HSE predicts that an O vacancy (charge +1; the missing O was bonded to 2 Ga and 1 Zn; nearest metals Ga at 1.7 Å, Ga at 1.9 Å, Zn at 2.3 Å, Ga at 3.6 Å and In at 3.8 Å) in low-density amorphous InGaZnO4 (4.75 g/cm³) (remark: not checked against measurements; a learned potential made the glass) has an energy relative to the mean of the two neighbouring charge states (positive if this form is never stable) of 0.82 eV.